1. MgCoAlGeO6 [R-3]: r2SCAN meta-GGA D_calc 5.17 g cm⁻³, formation energy ΔEcp relative to the most competing phases 77 meV per atom, atomization energy per atom 5.35 eV per atom
2. CoGaAl2 [P63cm]: r2SCAN meta-GGA D_calc 5.52 g cm⁻³, formation energy ΔEcp relative to the most competing phases 63 meV per atom, atomization energy per atom 3.95 eV per atom, DOS(EF) 0.17 per eV per atom
3. sodium copper nickel fluoride Na2CuNiF6 [P21/c]: r2SCAN meta-GGA D_calc 4.13 g cm⁻³, formation energy ΔEcp relative to the most competing phases 4 meV per atom, atomization energy per atom 4.03 eV per atom
4. Na2TcPb intermetallic [P4/mmm]: r2SCAN meta-GGA D_calc 5.77 g cm⁻³, formation energy ΔEcp relative to the most competing phases 336 meV per atom, atomization energy per atom 2.66 eV per atom, DOS(EF) 0.56 per eV per atom
5. V2B2O5 [P21/c]: r2SCAN+U D_calc 3.73 g cm⁻³, formation energy ΔEcp relative to the most competing phases 25 meV per atom
6. barium chromium tin sulfide BaCr2SnS5 [P-1]: r2SCAN meta-GGA D_calc 3.80 g cm⁻³, formation energy ΔEcp relative to the most competing phases 29 meV per atom, atomization energy per atom 4.24 eV per atom
7. HfTa2N4H2 [P-3m1]: DFT (PBEsol) D_calc 11.44 g cm⁻³, formation energy ΔEcp relative to the most competing phases 22 meV per atom
8. CoIr intermetallic [P-6m2]: r2SCAN meta-GGA D_calc 16.17 g cm⁻³, formation energy ΔEcp relative to the most competing phases 11 meV per atom, atomization energy per atom 5.91 eV per atom, DOS(EF) 0.72 per eV per atom
9. TiGeRuO6 [Pc]: r2SCAN meta-GGA D_calc 5.83 g cm⁻³, formation energy ΔEcp relative to the most competing phases 14 meV per atom
10. lanthanum manganese nitride La5Mn3N8 [Pmmm]: r2SCAN meta-GGA D_calc 6.79 g cm⁻³, formation energy ΔEcp relative to the most competing phases 16 meV per atom, atomization energy per atom 5.45 eV per atom, DOS(EF) 0.17 per eV per atom
11. Ca2(C2O4)(O2) [C2/m]: r2SCAN meta-GGA D_calc 2.74 g cm⁻³, formation energy ΔEcp relative to the most competing phases 510 meV per atom, atomization energy per atom 5.57 eV per atom [experiment: CaCO3 (R-3c): cohesive energy = 2849.3 kJ/mol (298 K, standard enthalpy of atomisation); CaCO3 (calcite, R-3c): density = 2.72 g/cm³ (from specific gravity)]
12. yttrium niobium carbide YNb3C3 [P1]: DFT (PBEsol) D_calc 7.05 g cm⁻³, DOS(EF) 0.30 per eV per atom
13. Pb2Sb [P-3m1], no spin: r2SCAN+rVV10 D_calc 9.24 g cm⁻³, atomization energy per atom 2.98 eV per atom, DOS(EF) 0.499 per eV per atom
14. Be4NiO5 [Pmn21]: r2SCAN meta-GGA D_calc 3.94 g cm⁻³, formation energy ΔEcp relative to the most competing phases 44 meV per atom, atomization energy per atom 5.98 eV per atom
15. bismuth sesquioxide (Bi2O3) [P62]: r2SCAN meta-GGA D_calc 6.97 g cm⁻³, formation energy ΔEcp relative to the most competing phases 174 meV per atom, atomization energy per atom 3.73 eV per atom [experiment: Bi2O3 (P21/c): cohesive energy = 1735.6 kJ/mol, or 3.5977 eV per atom (298 K, enthalpy of atomisation at 298.15 K); Bi2O3 (bismite, P21/c): density = 9 g/cm³]
16. tungsten rhenium cobalt boride WReCo4B2 [Amm2]: r2SCAN meta-GGA D_calc 13.01 g cm⁻³, formation energy ΔEcp relative to the most competing phases 94 meV per atom, atomization energy per atom 5.99 eV per atom, DOS(EF) 0.62 per eV per atom
17. AlGeAsO4 [P-1], non-spin-polarized: r2SCAN+rVV10 D_calc 4.63 g cm⁻³, atomization energy per atom 5.16 eV per atom, DOS(EF) 0.011 per eV per atom
18. ZnSnSiO5 [Pnnm]: r2SCAN+rVV10 D_calc 4.73 g cm⁻³, formation energy ΔEcp relative to the most competing phases 128 meV per atom, atomization energy per atom 5.21 eV per atom
19. bismuth manganese hafnium sulfide Bi2MnHfS6 [Pbcn]: r2SCAN+rVV10 D_calc 6.34 g cm⁻³, formation energy ΔEcp relative to the most competing phases 20 meV per atom, atomization energy per atom 4.34 eV per atom
20. Sc3TiMnP5 [P3m1]: r2SCAN+rVV10 D_calc 3.78 g cm⁻³, formation energy ΔEcp relative to the most competing phases 41 meV per atom, atomization energy per atom 5.25 eV per atom, DOS(EF) 0.27 per eV per atom
21. CrSi3 [P21/m]: r2SCAN meta-GGA D_calc 4.05 g cm⁻³, formation energy ΔEcp relative to the most competing phases 92 meV per atom, atomization energy per atom 4.48 eV per atom, DOS(EF) 0.05 per eV per atom
22. zinc tin tungsten selenide ZnSnWSe5 [C2]: r2SCAN+rVV10 D_calc 6.49 g cm⁻³, formation energy ΔEcp relative to the most competing phases 53 meV per atom, atomization energy per atom 3.93 eV per atom
23. thorium iron carbide ThFeC2 [Cc]: r2SCAN meta-GGA D_calc 9.76 g cm⁻³, atomization energy per atom 6.71 eV per atom
24. CuCdSi3As5 [C2]: r2SCAN+rVV10 D_calc 4.86 g cm⁻³, formation energy ΔEcp relative to the most competing phases 58 meV per atom, atomization energy per atom 3.60 eV per atom, DOS(EF) 0.01 per eV per atom
25. Cu3WO5 [Cm]: r2SCAN+U D_calc 6.55 g cm⁻³, formation energy ΔEcp relative to the most competing phases 47 meV per atom, DOS(EF) 0.07 per eV per atom
26. copper tantalum selenide Cu2Ta2Se5 [P312]: r2SCAN+rVV10 D_calc 8.18 g cm⁻³, formation energy ΔEcp relative to the most competing phases 72 meV per atom, atomization energy per atom 4.92 eV per atom, DOS(EF) 0.47 per eV per atom
27. calcium palladium oxide Ca2Pd2O5 [P21/m]: r2SCAN meta-GGA D_calc 5.64 g cm⁻³, formation energy ΔEcp relative to the most competing phases 76 meV per atom, atomization energy per atom 4.70 eV per atom
28. barium zinc oxide BaZn3O4 [Pnma]: r2SCAN meta-GGA D_calc 5.86 g cm⁻³, atomization energy per atom 4.11 eV per atom
29. titanium(II) fluoride (TiF2) [P42/mnm]: r2SCAN meta-GGA D_calc 3.63 g cm⁻³, formation energy ΔEcp relative to the most competing phases 125 meV per atom, atomization energy per atom 5.29 eV per atom [experiment: TiF2 (phase not stated): density = 3.79 g/cm³ (powder, 298 K)]
30. copper tin arsenide CuSn3As5 [P21/m]: r2SCAN+rVV10 D_calc 5.46 g cm⁻³, formation energy ΔEcp relative to the most competing phases 51 meV per atom, atomization energy per atom 3.35 eV per atom, DOS(EF) 0.10 per eV per atom
31. molybdenum technetium oxide MoTcO5 [C2]: r2SCAN+U D_calc 4.44 g cm⁻³, formation energy ΔEcp relative to the most competing phases 219 meV per atom
32. scandium oxide bromide (ScOBr) [P4/nmm]: r2SCAN+D4 D_calc 4.29 g cm⁻³, formation energy ΔEcp relative to the most competing phases 42 meV per atom